Computed values

[r2SCAN+rVV10] a free-standing (100) film of 6 cation layers cut from body-centred tetragonal (P42/mnm) ZnO, indexed on a 5.5 × 5.5 × 3.3 Å cell, 2×1 cell, with 2 H2O taken up on each face per 36 Å² cell (remark: not checked against measurements): total energy minus the energies of bulk wurtzite (B4, P63mc) and isolated H2O at 0 K = 63.4 meV per cation, polymorph energy of the parent crystal versus bulk wurtzite (P63mc) = 76.7 meV per cation